First-principles data

## low-density amorphous structure of InGaZnO₄ at 5.53 grams per cubic centimetre, H atom (of a hydroxyl; nearest O at 0.976 and 2.21 Å; its O has Ga at 1.88 Å (which has 4 O), Zn at 2.09 Å (4 O), Zn at 2.12 Å (5 O)) at interstitial H (charge +1; as a hydroxyl; nearest metals Ga at 2.3 Å, Zn at 2.6 Å, Zn at 2.7 Å, Ga at 2.9 Å and In at 3.1 Å)
HSE06 on r²SCAN geometries results
remark: such values missed their lab check, which had only other elements; a learned potential made the glass
quadrupole coupling C_Q of ²H: 0.267 MHz
field-gradient asymmetry η: 0.05